One impact of a neutral 14.3 eV Xe atom on Pt(111) without adsorbates (incident axis tilted 45° from the surface normal, two top-layer Pt atoms 1.63 and 1.95 Å off axis, slab T = 0 K) was studied in r2SCAN molecular dynamics (remark: not checked against measurements; one trajectory, not a mean), where its kinetic energy of the reflected Xe equals 6.46 eV, its share of its energy that the reflected Xe keeps equals 45.1 %, its exit angle of the reflected Xe (from the normal) equals 40 degrees and its scattering angle of the reflected Xe (from its incident direction) equals 95 degrees.